DFT results

dissociation of adsorbed CH₂CHCH into CHCHCH* and H* on Al-terminated NiAl(100) | rev-vdW-DF2 (remark: this method missed its lab check) | activation barrier from the adsorbed reactant: 0.88 eV
GaN, layered hexagonal, buckling suppressed by constraint, cation-site dopants Zn (4.17%) and Sn (4.17%), stress-free, one quasi-random Ga44Zn2Sn2N48 cell | DFT (LDA) (remark: not checked against measurements) | energy relative to the wurtzite phase: 459.9 meV per formula unit
strained Si(001)-2x1:H (−1.5% in-plane, negative for compression), neutral Te atom on Si's site, 2.29 nm² cell | r2SCAN+rVV10 | mean length of the Te atom's bonds to the host (in the top atomic layer): 2.69 Å | mean length of the Te atom's bonds to the host (in the second atomic layer): 2.69 Å | mean length of the Te atom's bonds to the host (in the third atomic layer (between the dimer rows)): 2.68 Å | mean length of the Te atom's bonds to the host (in the fourth atomic layer (between the dimer rows)): 2.69 Å | mean length of the Te atom's bonds to the host (in the fourth atomic layer (under a dimer row)): 2.62 Å | mean length of the Te atom's bonds to the host (in the sixth atomic layer): 2.65 Å
cubic Y₂O₃ (Ia3̄), substitutional vanadium on the yttrium site, on the Y site with 6 O neighbours at a mean 2.28 Å, net spin 2 μB at charge 0 and 3 μB at charge -1 | HISS (remark: the host also self-traps holes; such barriers missed their lab check, and real ones can be far lower) | classical capture barrier from the configuration-coordinate curves (hole capture at charge -1): 1.77 eV | Marcus capture barrier (hole capture at charge -1): 1.74 eV
H/Si(001)-(2×1) (fully covered apart from the reacting sites), band of the bend of GeH bonded to three Si (2 modes per cell) at the reacting site after the step Cl* + H* → HCl(g) (with one atom from each of two neighbouring top atoms that aren't dimerised (SiH-Cl and GeH-H); each site atom also has an outer H), 2.4 nm² cell | r2SCAN+rVV10 (remark: not checked against measurements; the product may have lower forms) | infrared intensity (per cell, field normal to the surface): 0.3 km/mol
a-In–Ga–Zn–O with cation ratio In:Ga:Zn = 3:2:1, O atom (bonded to 3 In and 1 Ga; 3.17 Å from the defect) at interstitial H (charge -1; as a hydroxyl; nearest metals In at 2.5 Å, In at 2.6 Å, Ga at 2.6 Å, In at 2.6 Å and In at 2.8 Å) | DFT-r2SCAN (remark: not checked against measurements; a learned potential made the glass; it may ionize in a larger cell; metals trap two of the electrons, and in HSE06 such forms are almost never as stable as charge +1; without the cell's charged background, about 0.2 eV higher per unit of positive charge; with the core hole its sign may differ) | initial-state O 1s binding-energy shift (relative to its element's mean in the defect-free film): -0.21 eV | initial-state O 1s binding-energy shift (relative to the same atom without the defect): -0.31 eV
amorphous Ga-Zn oxide (Ga:Zn = 5:1), Ga atom (bonded to 5 O; 3.26 Å from the defect) at an O vacancy holding two H (charge 0; as two H on metals; the missing O was bonded to 3 Ga; nearest metals Ga at 1.8 Å, Ga at 2.1 Å, Ga at 2.2 Å, Ga at 3.1 Å and Zn at 3.4 Å) | HSE06 on r2SCAN geometries (remark: such values missed their lab check; a learned potential made the glass) | quadrupole coupling C_Q of ⁷¹Ga: -13.3 MHz
gas-phase RuH₂(PF₃)₄ + NH₂ abstraction product complex before separation into RuH(PF₃)₄ and NH₃, doublet | ωB97X-D3(BJ) | Ru-H distance (bond that the reaction breaks): 3.28 Å | Ru-H Mayer bond order (bond that the reaction breaks): 0.00 | N-H distance (bond that the reaction forms): 1.01 Å | N-H Mayer bond order (bond that the reaction forms): 0.98